Calculated properties

Calculations on Rb2Fe2O5 [P4/nmm] with r²SCAN+U (remark: the magnetic order is undecided) yield a total magnetic moment per atom of 0.00 Bohr magnetons per atom.